Calculated properties

GeNiV in P4/nmm by MS-PBEl -> D(E) averaged from about 0.2 eV below to about 0.2 eV above EF 0.966 states/eV per atom
Sn5SiN8 in R-3m by PET-OMat-S (machine-learned potential) (remark: without LO-TO splitting) -> maximum zone-center phonon frequency (no LO-TO splitting) 728 cm^-1
ordered In₀.₂Ga₀.₆Al₀.₂Sb in Cm by PET-MAD-S 1.6 (machine-learned potential) (remark: without LO-TO splitting) -> maximum zone-center phonon frequency (no LO-TO splitting) 316 cm^-1
ordered CrSeCl₀.₅I₀.₅ in Pmm2 by r²SCAN+rVV10 -> average volume per atom 24.3 Å³/atom